Calculated properties

Pt2RhTa (P4/mmm)
functional: DFT (LDA)
frequency of the lowest Γ-point optical mode (negative values denote imaginary frequencies): 99.24 cm⁻¹

ZrTaFe2 (P4/mmm)
functional: DFT-r2SCAN
frequency of the lowest Γ-point optical mode (negative values denote imaginary frequencies): 101.0 cm⁻¹

NbTi2Si2 (P4/mbm), [110] axis strained uniaxially by -1.5%
functional: PET-OMat-S (machine-learned potential)
frequency of the lowest Γ-point optical mode (negative values denote imaginary frequencies): 129.5 cm⁻¹

AuO (P4_2/mmc)
functional: vdW-DF
frequency of the lowest Γ-point optical mode (negative values denote imaginary frequencies): 95.67 cm⁻¹

KLi2F3 (Immm), -0.8% biaxial strain in the (010) plane
functional: HISS
frequency of the lowest Γ-point optical mode (negative values denote imaginary frequencies): 130.4 cm⁻¹

Sn2Al2Se3S (Fmm2), [010] axis strained uniaxially by -3%
functional: DFT-PBEsol
frequency of the lowest Γ-point optical mode (negative values denote imaginary frequencies): 50.84 cm⁻¹

Al4Ir6VTa (I4/mmm), [001] axis strained uniaxially by -1.2%
functional: DFT-r2SCAN
frequency of the lowest Γ-point optical mode (negative values denote imaginary frequencies): 88.18 cm⁻¹

VNb4CN4 (P-6m2)
functional: DFT-PBEsol
frequency of the lowest Γ-point optical mode (negative values denote imaginary frequencies): 107.8 cm⁻¹
phonon-limited basal-plane resistivity at room temperature: 16.13 μΩ·cm
c-axis resistivity due to electron-phonon scattering at room temperature: 68.71 μΩ·cm
EPC constant λ: 0.190
electron MFP at room temperature: 10.12 nm

ZnCd3BeTe5 (R3m)
functional: PET-OMat-S (machine-learned potential)
frequency of the lowest Γ-point optical mode (negative values denote imaginary frequencies): 23.64 cm⁻¹
average κL at room temperature: 3.001 W/(m K)
phonon thermal conductivity perpendicular to the c-axis at room temperature: 3.129 W/(m K)
average κL at room temperature (isotopically pure): 3.052 W/(m K)

AlGaInN3 (Cmc2_1)
functional: DFT-PBEsol
frequency of the lowest Γ-point optical mode (negative values denote imaginary frequencies): 82.77 cm⁻¹
average electronic part of the relative permittivity: 6.075
average κL at room temperature: 61.43 W/(m K)
average κL at room temperature (isotopically pure): 62.78 W/(m K)
long-wavelength refractive index n∞ averaged over polarisation directions: 2.465

RbCsBr2 (R-3m)
functional: DFT-PBEsol
frequency of the lowest Γ-point optical mode (negative values denote imaginary frequencies): 53.35 cm⁻¹
average electronic part of the relative permittivity: 2.626
long-wavelength refractive index n∞ averaged over polarisation directions: 1.621
signed birefringence (nε − nω): 0.003

SrRuRhP2 (I-4m2)
functional: DFT-PBEsol
frequency of the lowest Γ-point optical mode (negative values denote imaginary frequencies): 95.58 cm⁻¹
phonon-limited basal-plane resistivity at room temperature: 29.39 μΩ·cm
c-axis resistivity due to electron-phonon scattering at room temperature: 47.73 μΩ·cm
EPC constant λ: 0.415
electron MFP at room temperature: 5.843 nm

Zn4BeS2Se3 (R3m)
functional: DFT-HSE06
frequency of the lowest Γ-point optical mode (negative values denote imaginary frequencies): 42.05 cm⁻¹

Ga2Na2OSe3 (C2), [010] axis strained uniaxially by -0.5%
functional: DFT-PBEsol
frequency of the lowest Γ-point optical mode (negative values denote imaginary frequencies): 60.10 cm⁻¹
average electronic part of the relative permittivity: 5.326
long-wavelength refractive index n∞ averaged over polarisation directions: 2.308

WGa2 (R-3m)
functional: DFT-HSE06
frequency of the lowest Γ-point optical mode (negative values denote imaginary frequencies): 104.3 cm⁻¹

ZrHfCa2SbP3 (Pm), at a pressure of 4 GPa
functional: DFT-r2SCAN
frequency of the lowest Γ-point optical mode (negative values denote imaginary frequencies): 87.79 cm⁻¹

Ru2V (Immm)
functional: DFT-PBEsol
frequency of the lowest Γ-point optical mode (negative values denote imaginary frequencies): 89.78 cm⁻¹

CdI2-type SiS2 (P-3m1), [11-20] axis strained uniaxially by +0.5%
functional: r2SCAN+D3(BJ)
frequency of the lowest Γ-point optical mode (negative values denote imaginary frequencies): 240.2 cm⁻¹
average κL at room temperature: 24.84 W/(m K)
phonon thermal conductivity perpendicular to the c-axis at room temperature: 35.81 W/(m K)
κph ∥ c at room temperature: 2.884 W/(m K)
average κL at room temperature (isotopically pure): 25.17 W/(m K)

PdIn (Pm-3m), +2.25% uniaxial strain along [111], other dimensions held
functional: DFT-PBEsol
frequency of the lowest Γ-point optical mode (negative values denote imaginary frequencies): 123.3 cm⁻¹

ottemannite (Sn2S3), [010] axis strained uniaxially by +1%
functional: DFT-r2SCAN
frequency of the lowest Γ-point optical mode (negative values denote imaginary frequencies): 27.54 cm⁻¹

Pd2FeAu (P4/mmm)
functional: DFT-PBEsol
frequency of the lowest Γ-point optical mode (negative values denote imaginary frequencies): 83.71 cm⁻¹

TiRu7 (Fm-3m)
functional: MACE-MPA-0 (machine-learned potential)
frequency of the lowest Γ-point optical mode (negative values denote imaginary frequencies): 35.20 cm⁻¹

In3CdBa (I-4m2), [100] axis strained uniaxially by +1%
functional: DFT-r2SCAN
frequency of the lowest Γ-point optical mode (negative values denote imaginary frequencies): 30.06 cm⁻¹

PbS2 (R-3m)
functional: rVV10
frequency of the lowest Γ-point optical mode (negative values denote imaginary frequencies): -40.56 cm⁻¹